Task: estimate the PET-MAD (a learned potential) result for As hopping along Ge(for Si²⁺)-O-Si⁴⁺ at a Si(111)/SiO2 interface, model A (across 32: Si-O-Si 148°) at -5.0% strain.
Answer: formation energy relative to the atom in crystalline Si 2.99 eV and energy change in the hop 0.787 eV

Q: What does PET-MAD (a learned potential) give for C hopping along C(for Si²⁺)-O-Si⁴⁺ at a Si(001)/SiO2 interface, model A (across 17: Si-O-Si 144°)?
A: The formation energy relative to the atom in crystalline Si is 0.0878 eV and the energy change in the hop is 2.05 eV.

Q: What does HSE give for P hopping along Si³⁺-O-Ge(for Si⁴⁺) at a rough Si(001)/SiO2 interface (across 28: Si-O-Si 163°)?
A: The formation energy relative to the atom in crystalline Si is 3.85 eV and the energy change in the hop is -0.981 eV.

Q: What does PET-MAD (a learned potential) give for Ge hopping along Si⁰-Si³⁺-O at a Si(110)/SiO2 interface, model H (entry 38: Si-Si 2.33 Å, Si-O-Si 137°)?
A: The formation energy relative to the atom in crystalline Si is 2.84 eV and the energy change in the hop is 1.49 eV.